Calculated properties

| compound | space group | system | theory | remark | result |
|---|---|---|---|---|---|
| bare Mo(110) slab | - | surface Mo atom (bonded to H and 10 Mo, and to 2 C and Ru of the adsorbate; 0.3 Å above the adsorbate-free surface's top heavy atom) beside intact adsorbed RuCpEt(CO)2, coverage 0.89 per nm² | PBEsol ΔSCF on r2SCAN+rVV10 geometries | its lab check passed, but had no case like this | Fermi-referenced Mo 3d5/2 XPS binding energy calibrated to a single measured peak 228.10 eV; Mo 3d5/2 CLS relative to the substrate component 0.20 eV |
| O2 on O/Ru(10-15) at an O precoverage of 8.9 atoms/nm² | - | 1.35 nm² cell | rev-vdW-DF2 | the layer rearranges into a higher form than its reference, and a lower one may exist; the search may have missed a lower arrangement of the layer | Bader charge on the adsorbate (net) -0.61 e; ΔWF on adsorption -0.06 eV; largest harmonic frequency of the adsorbed species 896 cm-1 |
| gaseous VO(NH2) | - | name: amidooxovanadium | ωB97M-V//ωB97X-D3(BJ) | - | ground-state multiplicity 3 |
| non-crystalline In–Ga–Zn oxide with [In]:[Ga]:[Zn] = 5:1:6 | - | Ga atom (neighbours O at 1.81, 1.82 and 1.84 Å; H at 1.67 Å; nearest metal In at 3.12 Å; 1.66 Å from the defect) at an O vacancy holding two H (charge +2; as one H on metal and a hydroxyl; the missing O was bonded to 2 In and 1 Ga; nearest metals Ga at 1.7 Å, In at 2.1 Å, Zn at 3.2 Å, In at 3.3 Å and Zn at 3.4 Å) | HSE06 on r2SCAN geometries | such values missed their lab check; a learned potential made the glass | quadrupole interaction constant C_Q of the ⁷¹Ga nucleus 17.7 MHz; quadrupole asymmetry parameter η 0.64 |
| H-terminated Si(001)-(2×1) with nonrebonded SB steps | - | reaction AsH3(g) + H* → AsH2* + H2(g) (exchange with a surface group; the two bonds swap partners) at a surface Si atom at a step's edge, 4.73 nm² cell | r2SCAN+rVV10 | not checked against measurements | E_ads before reaction (negative = bound) -0.21 eV; reaction energy with both reactants and products at infinite separation -0.30 eV; reaction energy excluding product desorption (separated reactants to adsorbed products) -0.32 eV; energy of desorption of the gaseous product 0.02 eV |
| antiparallel bilayer of CdI2-type ZnCl2 on H-MoTe2 in AbA CbA stacking | - | sites lettered from the bottom, anions in capitals, strained to a common lattice | rev-vdW-DF2 | not checked against measurements | E_VBM − E_vac (top side) -4.965 eV; vacuum-aligned CBM (top-side vacuum reference) -3.847 eV |
| CH3N(CH2)CH3 adsorbed on Al-terminated γ-TiAl(110) | - | - | optB88-vdW//rev-vdW-DF2 | the same calculation in rev-vdW-DF2 missed its lab check | E_form (ref. CH4(g), NH3(g), H2(g)) 2.06 eV |
| HfZrO4 | Pc | Cu on Hf's site, net spin 1 μB at charge -2 and 0 μB at charge -3 | DD-r2SCAN + one-dimensional multiphonon theory with HSE06 coupling | such values missed their lab check badly, and real capture can be far faster | electron capture cross-section σn at 300 K via direct multiphonon emission, defect charge q = -2 before capture 8.2e-21 cm² |